DFT results

| compound | space group | method | result |
|---|---|---|---|
| Pt₃RhBa₂Ge₄ | P-4m2 | DFT-r2SCAN | interband ε2 (0.5 eV) 43; interband ε2 (0.75 eV) 37; interband ε2 (1 eV) 40; interband ε2 (1.25 eV) 26; interband ε2 (1.5 eV) 24; interband ε2 (2 eV) 12 |
| RhPb | P6/mmm | DFT-r2SCAN | interband ε2 (0.5 eV) 13; interband ε2 (0.75 eV) 19; interband ε2 (1 eV) 18; interband ε2 (1.25 eV) 21; interband ε2 (1.5 eV) 35; interband ε2 (2 eV) 20 |
| La₂B₃Cl | P-6m2 | DFT-r2SCAN | interband ε2 (3 eV) 8.9; interband ε2 (5 eV) 5.3 |
| Y2IrCu3Ge4 | P-4m2 | DFT-r2SCAN | interband ε2 (3 eV) 12; interband ε2 (5 eV) 9.0 |
| Ir₂NiTi | P4/mmm | DFT-r2SCAN | interband ε2 (0.5 eV) 38; interband ε2 (0.75 eV) 39; interband ε2 (1 eV) 34; interband ε2 (1.25 eV) 31; interband ε2 (1.5 eV) 39; interband ε2 (2 eV) 41 |
| CuTi₃O | Cmcm | DFT-r2SCAN | interband ε2 (0.5 eV) 46; interband ε2 (0.75 eV) 30; interband ε2 (1 eV) 31; interband ε2 (1.25 eV) 35; interband ε2 (1.5 eV) 32; interband ε2 (2 eV) 21 |
| Sr6PdAu5 | Cmmm | DFT-r2SCAN | interband ε2 (3 eV) 5.7; interband ε2 (5 eV) 3.9 |
| ZnNiSrGe₂ | I-4m2 | DFT-r2SCAN | interband ε2 (0.5 eV) 35; interband ε2 (0.75 eV) 22; interband ε2 (1 eV) 12; interband ε2 (1.25 eV) 9.2; interband ε2 (1.5 eV) 6.6; interband ε2 (2 eV) 12 |
| MgY₂Si₂ | P4/mbm | DFT-r2SCAN | interband ε2 (0.5 eV) 20; interband ε2 (0.75 eV) 20; interband ε2 (1 eV) 15; interband ε2 (1.25 eV) 16; interband ε2 (1.5 eV) 16; interband ε2 (2 eV) 18 |
| SnPtTb | P-62m | DFT-r2SCAN | interband ε2 (0.5 eV) 8.4; interband ε2 (0.75 eV) 7.2; interband ε2 (1 eV) 16; interband ε2 (1.25 eV) 24; interband ε2 (1.5 eV) 28; interband ε2 (2 eV) 20 |
| Cu₄Y₂LaGe₄ | Immm | DFT-r2SCAN | interband ε2 (0.5 eV) 41; interband ε2 (0.75 eV) 19; interband ε2 (1 eV) 13; interband ε2 (1.25 eV) 14; interband ε2 (1.5 eV) 18; interband ε2 (2 eV) 16 |
| Hf3Cu4Si4 | Immm | DFT-r2SCAN | interband ε2 (0.5 eV) 43; interband ε2 (0.75 eV) 23; interband ε2 (1 eV) 20; interband ε2 (1.25 eV) 20; interband ε2 (1.5 eV) 17; interband ε2 (2 eV) 19 |